Calculated properties

We ran r2SCAN+rVV10 on MoOCl4 adsorbed on a full inhibitor layer of acetic acid (bound by AcOH + OH* → C2H3O2* + H2O; 3.4 per nm²), less one molecule per cell, on a-SiO₂ (4.1 OH/nm²) (1.45 nm² cell) (remark: not checked against measurements; one patch of a glass that a learned potential made; the slab has a lower form) and found that its molecular adsorption energy (negative if bound) is -0.97 eV.
We ran r2SCAN+rVV10 on (benzene)(1,3-cyclohexadiene)ruthenium adsorbed on a full inhibitor layer of aniline (bound by aniline → C6H6N* + ½ H2; 1.9 per nm²) on clean Ru(0001) (1.57 nm² cell) (remark: not checked against measurements) and found that its molecular adsorption energy (negative if bound) is -1.07 eV.
We ran HSE06-D3(BJ)//r2SCAN+rVV10 on tricarbonyl(cycloheptatriene)molybdenum adsorbed on OH- and NH-terminated β-Si₃N₄(0001) (6.0 OH/nm², 6.0 NH/nm²) (1.50 nm² cell) (remark: not checked against measurements; the slab has a lower form) and found that its molecular adsorption energy (negative if bound) is -0.83 eV.